Within PBEsol on HSE06 geometries, the tin–calcium complex (Sn_Hf–Ca_Hf) in monoclinic HfO2 (charge -1, spin 1/2, about C1 symmetry, nucleus: Hf with 7 O at 1.98 to 2.32 Å, 2.09 Å from the atom with the most spin) (remark: this charge is never the stable one; the isotropic part lacks core polarization) is found to have a ¹⁷⁷Hf isotropic hyperfine parameter a_iso of -15.5 MHz and a dipolar ¹⁷⁷Hf hyperfine coupling constant T (A∥ = a_iso + 2T) of 1.17 MHz.